Computed values

LDA predicts that the (0001) hcp Au surface (12.2 Å slab) has an average DOS within approximately ±0.2 eV of the Fermi level of 0.324 states/eV per atom.
PBEsol gives the (001) orthorhombic TiSe surface [Pnma] (9.3 Å slab) a surface energy per unit area of 1.28 J/m2.